DFT results

We ran r2SCAN meta-GGA on the (311) face of LiSCN (lithium thiocyanate) [Pnma] and found that its E_surf is 0.16 J m⁻². We ran r2SCAN meta-GGA on Ga2 La1 Ni1 Rh1(103) [P4/nmm] (non-spin-polarized) and found that its E_surf is 1.37 J m⁻². When Cr1 V1(111) [Pm-3m] is calculated with r2SCAN meta-GGA, the E_surf is 2.87 J m⁻². When Sb1 Te2(10-11) [P-3m1] is calculated with r2SCAN+rVV10 (remark: perhaps lowered by a distortion), the E_surf is 0.25 J m⁻². When N1 Sc6 Zr2(241) [C2/c] is calculated with r2SCAN meta-GGA, the E_surf is 1.33 J m⁻². We ran r2SCAN meta-GGA on La3 O12 Sc4 Y1(100) [Pm] and found that its E_surf is 1.38 J m⁻². We ran r2SCAN meta-GGA on Pd5 Te2(001) [C2/m] and found that its E_surf is 0.75 J m⁻². When Cu1 Gd2 Na1 S4(001) [Cmcm] is calculated with r2SCAN meta-GGA, the E_surf is 0.52 J m⁻². When Bi4 Ca1 O9(100) [Cmc21] is calculated with r2SCAN meta-GGA, the E_surf is 0.82 J m⁻². We ran r2SCAN+rVV10 on Cr3 Nb5 Se20(20-3) [Pm] and found that its E_surf is 0.27 J m⁻². When stannite copper zinc silicon sulfide(101) [I-42m] is calculated with r2SCAN meta-GGA, the E_surf is 0.65 J m⁻². We ran r2SCAN meta-GGA on Sb1 Sc3 Se2(10-1) [C2/c] and found that its E_surf is 0.47 J m⁻². We ran r2SCAN+rVV10 on the (010) face of NaInCl4 (sodium tetrachloroindate) [Pbcn] and found that its E_surf is 0.34 J m⁻². We ran r2SCAN meta-GGA on the (21-1) surface of Zr3TiO8 [P-1] and found that its E_surf is 1.13 J m⁻². When P1 Te5 Zr4(100) [C2/m] is calculated with r2SCAN meta-GGA, the E_surf is 0.24 J m⁻². We ran r2SCAN meta-GGA on Cu1 Pd1 Zn3(015) [Pnma] and found that its E_surf is 1.19 J m⁻².